DFT results

* cubic tantalum(IV) carbide, Cᵢ× defect, tantalum-rich, 32 atoms/cell: GGA-PBE (remark: doubtful: it includes the strain energy of another functional's geometry) formation energy 7.3 eV
* SiGe in No. 51, Fᵢ× defect, +3% biaxial strain in the (010) plane (cubic {110}), 32-atom supercell, Si-rich conditions: GGA-PBEsol formation energy -2.0 eV
* C14 Ru₂Sc, V_Ru× defect (site 1 of 2), ruthenium-rich, 36 atoms/cell: GGA-PBE formation energy 1.6 eV
* Sc3GaAlN5 in Cm, neutral Sc vacancy (site 3 of 3), 30-atom cell, from the pure elements: GGA-PBEsol (remark: doubtful) formation energy 9.1 eV
* palladium platinum germanide (PdPtGe) in No. 1, V_Pt× defect (site 2 of 3), pure-element reservoirs, 27-atom supercell: GGA-PBE formation energy 0.4 eV
* MoSeTe in No. 187, Se_Te× defect, pure-element reservoirs, 24-atom supercell: rVV10 (remark: doubtful: it includes the strain energy of another functional's geometry) formation energy -0.9 eV
* SnGe₂Si₅ in No. 160, Sn_Si× defect (site 1 of 5), pure-element reservoirs, 32-atom supercell: GGA-PBE formation energy 0.4 eV
* Al2PAs in P-4m2, neutral As vacancy, 32-atom cell, from the pure elements: PET-OMat-S (machine-learned potential) formation energy 3.6 eV
* silver lead oxide (Ag₅Pb₂O₆) in No. 162, Nᵢ× defect, pure-element reservoirs, 26-atom supercell: GGA-PBEsol formation energy 2.7 eV
* Pt-Cu compound PtCu₂ in No. 139, Pt_Cu× defect, platinum-rich, 27 atoms/cell: PET-OMat-S (machine-learned potential) formation energy -0.1 eV
* tantalum tungsten carbide (Ta₂WC₃) in No. 11, V_W× defect, pure-element reservoirs, 24-atom supercell: PW91 (remark: doubtful: it includes the strain energy of another functional's geometry) formation energy 0.9 eV
* In4Se3S in P3m1, neutral Li interstitial, 32-atom cell, from the pure elements: PBE+D3(BJ) (remark: doubtful) formation energy -0.7 eV